Simulation summary

crystal, theory, hole barrier from AgGaSe2 into SiSe2 [eV], electron barrier from SiSe2 into AgGaSe2 [eV]
tetragonal silver gallium selenide (101) deposited on orthorhombic silicon diselenide (010), r2SCAN+rVV10 with HSE06 band edges, 1.09, -0.18